Simulation summary

tetragonal H$_{4}$Li$_{2}$Pd [I4/mmm, No. 139] (biaxial ε$_{∥}$ = -3%, (001) plane) was studied in MACE-MPA-0 (machine-learned potential), where its strain-induced change in total energy equals 4.818 meV atom⁻¹ and its average of the two in-plane principal stresses (tension taken as positive) equals -2.720 GPa.